DFT results

Q: What does PBEsol give for HfWCoSi2 in I-4m2 (+3% biaxial strain in the (001) plane, other dimensions held)?
A: The average nearest-neighbour interatomic distance is 2.494 Å, the shortest W nearest-neighbour distance is 2.431 Å and the maximum first-shell W–neighbour separation r$_{max}$ is 2.714 Å.